Computed values

Task: estimate the r2SCAN+rVV10 with HSE06 band edges result for rhombohedral Al4C3(0001)/trigonal SrMg2Bi2(0001).
Answer: ΔE_v (film relative to the substrate) -1.07 eV and ΔE_c (film relative to the substrate) 0.51 eV

Q: What does HSE06 hybrid DFT give for tetragonal MgSiAs2(110)/tetragonal AgAlS2(110) (remark: not checked against measurements)?
A: The ΔE_v (film relative to the substrate) is 1.25 eV and the ΔE_c (film relative to the substrate) is -0.19 eV.

Q: What does r2SCAN+rVV10 with HSE06 band edges give for tetragonal SnO2(100)/rock-salt TbN(100) (remark: 4f levels left out)?
A: The ΔE_v (film relative to the substrate) is -3.17 eV and the ΔE_c (film relative to the substrate) is -1.05 eV.

Q: What does r2SCAN+rVV10 with HSE06 band edges give for hexagonal WSe2(0001)/stannite Cu2CdGeTe4(110)?
A: The ΔE_v (film relative to the substrate) is -0.53 eV and the ΔE_c (film relative to the substrate) is 0.36 eV.

Task: estimate the r2SCAN+rVV10 with dielectric-dependent hybrid r2SCAN band edges result for tetragonal AlInP2(112) [zincblende (110)]/tetragonal AlGaAs2(112) [zincblende (110)], fit 2 (remark: not checked against measurements).
Answer: ΔE_v (film relative to the substrate) -0.42 eV and ΔE_c (film relative to the substrate) 0.09 eV

Task: estimate the r2SCAN+rVV10 with HSE06 band edges result for rhombohedral LaCuO2(01-12)/rhombohedral NaHoS2(10-14) (remark: 4f levels left out).
Answer: ΔE_v (film relative to the substrate) -0.42 eV and ΔE_c (film relative to the substrate) 0.29 eV

Task: estimate the r2SCAN+rVV10 with HSE06 band edges result for hexagonal Na3Sb(10-10)/orthorhombic SrCaSi(001).
Answer: ΔE_v (film relative to the substrate) -0.74 eV and ΔE_c (film relative to the substrate) -0.70 eV

Task: estimate the r2SCAN+rVV10 with HSE06 band edges result for tetragonal ZrO2(001)/orthorhombic GeAsSe(001).
Answer: ΔE_v (film relative to the substrate) -2.02 eV and ΔE_c (film relative to the substrate) 1.40 eV